DFT results

Q: What does DFT (r2SCAN) give for the (101) surface of MgPd (P4/mmm)?
A: The work function φ is 4.15 eV.